Q: What does PBEsol on HSE06 geometries give for the (Au_Si–F_i) defect complex in diamond cubic silicon (charge +1, spin 1/2, about Cs symmetry, nucleus: F with 1 Si at 1.62 Å, part of the defect, 3.19 Å from the atom with the most spin)?
A: The net spin on the atom (in its Voronoi cell) is 0.010 electrons.

Q: What does r²SCAN on HSE06 geometries give for Cl on C's site in 3C-SiC (space group F-43m) (3C polytype, charge +2, spin 1/2, about Td symmetry, nucleus: C with 4 Si at 1.86 to 1.89 Å, 4.49 Å from the atom with the most spin, mean of 12 alike) (remark: the cell is far too small for this state)?
A: The net spin on the atom (in its Voronoi cell) is 0.003 electrons.